Computed values

With r²SCAN, we obtain for N substituting for S complexed with N substituting for S in tungstenite (tungsten(IV) sulfide) in P6_3/mmc (2H phase, at the experimental lattice parameters, q = 0) (remark: such values missed their lab check, which had only other elements) an initial-state W 4f core-level shift ΔEB with respect to the perfect crystal for the atom at 1.3 Å from the defect centre of 0.12 eV, an initial-state contribution to the W 4f XPS binding-energy shift from the pristine crystal, averaged over 2 atoms 2.6 Å from the defect centre of -0.07 eV, a sulfur 2p initial-state core-level shift (CLS) in binding energy with respect to the pristine crystal, for the one atom with the lower value among 2 inequivalent types 2.7 Å from the center of the defect of -0.24 eV, an initial-state S 2p core-level shift (CLS, binding-energy scale) from pristine bulk for one atom in the shell 2.7 Å from the defect center, higher in value of the shell's 2 site classes of -0.09 eV, an initial-state contribution to the S 2p XPS binding-energy shift from the pristine crystal, averaged over 2 atoms 3.1 Å from the defect centre of -0.24 eV and an initial-state contribution to the W 4f XPS binding-energy shift from the pristine crystal, averaged over 2 atoms 3.3 Å from the defect centre of 0.03 eV.